Computed values

formula	case	method	remark	smallest-magnitude principal value of the ¹¹B hyperfine tensor [MHz]	middle ¹¹B hyperfine tensor eigenvalue (ordered by magnitude) [MHz]	largest-magnitude principal value of the ¹¹B hyperfine tensor [MHz]	core spin-polarisation contribution to the ¹¹B Fermi contact term [MHz]
h-BN	H in an interstitial position neighboring a N vacancy, at the measured lattice, charge +1, spin 1/2, about Cs symmetry, nucleus: B with 3 N at 1.43 to 1.47 Å, 2.43 Å from the atom with the most spin, mean of 2 alike	HSE06	this charge is never the stable one; in a test radical the isotropic part was over 25% off the all-electron value	10.3	10.5	15.1	-1.08